In2Te3 (space group R-3m), sheet, 1 layer / PBE+D3(BJ) / average nearest-neighbor distance ⟨dNN⟩: 2.929 Å / vertical height h between the lowest and highest atoms: 7.067 Å / lattice parameter a: 4.202 Å
Hg3 Li1 (space group P6_3/mmc), (0001) surface, film thickness 7.2 Å / LDA (VWN) (remark: doubtful: it includes the strain energy of another functional's geometry) / specific surface energy: 0.70 J/m^2